DFT results

r²SCAN+rVV10 with HSE06 band edges run on monoclinic SbAs3Se6 in P2_1/m, As self-interstitial (As_i) (remark: further charges may be stable) finished: E(3+/2+) - E_VBM = 0.69 eV, E_CBM - E(3+/2+) = 0.26 eV, E(2+/+) - E_VBM = 0.80 eV, E_CBM - E(2+/+) = 0.15 eV, E(+/0) - E_VBM = 0.94 eV, E_CBM - E(+/0) = 0.00 eV
HSE06 hybrid DFT run on tetragonal MgNiO2 in I4_1/amd, (100) surface, MgNiO2-terminated, with MgNiO2 beneath, from the bulk band edges finished: electron affinity χ = 0.8 eV
r2SCAN meta-GGA run on tetragonal DyB2C2 in P4/mbm, (101) surface, terminated by a half layer of Dy, with BC beneath finished: surface energy = 2.0 J m-2
r2SCAN meta-GGA run on rhombohedral Hf3Al4C6 in R-3m, (10-11) surface, C-terminated, with Hf and Al beneath finished: electron work function = 4.7 eV
r2SCAN meta-GGA run on hexagonal WNiP2 in P6_3/mmc, Ni–W exchange defect, charge: 0 finished: energy required to interchange two atoms on nearby lattice sites = 3.57 eV
r²SCAN+rVV10 run on rhombohedral Mo2Sb2O11 in R-3m finished: layer exfoliation energy = 30.2 meV Å⁻², E_exf per atom = 55 meV atom⁻¹, single-layer ionisation potential = 8.51 eV, electron affinity (EA) of a single layer = 5.71 eV
r2SCAN meta-GGA run on Ni7PdSi8 in P-1, Ni and Pd on each other's sites, charge: 0 finished: energy required to interchange two atoms on nearby lattice sites = -0.02 eV
HSE06 hybrid DFT run on monoclinic VS3 in P2_1/m, (001) surface, terminated by 2 S, with V beneath, from the bulk band edges finished: electron affinity χ = 4.3 eV